Computed values

formula, system, method, remark, transition level above valence band of GaAs (-2/-3) [eV]
Ga vacancy in the interface region of an Al₂O₃ overlayer on Ga-terminated GaAs(001), "9.0 Å into the GaAs from interface 2, the lower cation-terminated (001) face of GaAs against Al2O3, at a site bonded to 4 As", TASK, one site in one model; the same calculation in HSE06 missed its lab check, 0.70
arsenic vacancy near the interface between HfO₂ and Ga-terminated GaAs(001), "4.7 Å deep in GaAs, measured from interface 1 (upper cation-terminated (001) face of GaAs against HfO₂), 4 Ga neighbours", r2SCAN meta-GGA, one site in one model; a metastable level in HSE06; the defect moves or rebonds away from this site; not converged with the cell's size; the same calculation in HSE06 missed its lab check, 0.56